We ran DFT (r2SCAN) on an O atom (neighbours Zn at 2.05 Å (which has 4 O), In at 2.17 Å (5 O), In at 2.19 Å (3 O), In at 2.30 Å (6 O); 2.94 Å from the defect) at an O vacancy (charge 0; the missing O was bonded to 2 In and 1 Zn; nearest metals In at 1.8 Å, Zn at 2.2 Å, In at 2.5 Å, Ga at 3.3 Å and In at 3.6 Å) in amorphous InGaZnO4 with a low mass density of 4.75 g cm⁻³ (remark: such values missed their lab check; a learned potential made the glass; includes a lasting rearrangement of the glass) and found that its quadrupole coupling C_Q of ¹⁷O is -2.64 MHz and its field-gradient asymmetry η is 0.44.
When dissociative ionization of gaseous LaBr2(NH2) to LaBr2⁺ + NH2 + 2e⁻ by electron impact is calculated with CCSD(T)//ωB97X-D3(BJ) (remark: not checked against measurements), the thermochemical threshold energy at 0 K is 10.23 eV.
When gaseous ZnEt(tBu) (name: (tert-butyl)(ethyl)zinc) is calculated with ωB97M-V//ωB97X-D3(BJ) (remark: the ion is at best metastable), the Zn 4s share of the extra electron's orbital in the relaxed anion is 31 %, the C 2p share of the extra electron's orbital in the relaxed anion is 14 %, the C 2s share of the extra electron's orbital in the relaxed anion is 6 %, the share of the extra electron's orbital in the relaxed anion that lies outside the free atoms' occupied shells is 45 % and the root-mean-square radius of the extra electron's orbital in the relaxed anion is 2.8 Å.
When interstitial O in amorphous In-Ga-Zn-O with an In:Ga:Zn atomic ratio of 1:1:2 (site of a peroxide dumbbell at defect charge 0, one O lying 2.01 Å from Zn and 2.17 Å from In, its partner 1.97 Å from Zn and 2.29 Å from In, Fermi level at EC, half of one O2 molecule as reference) is calculated with HSE06 (relaxed in HSE06) (remark: a learned potential made the glass; not checked against measurements, and a related check on crystals missed; one site in one model), the formation energy (charge 0) is 0.54 eV.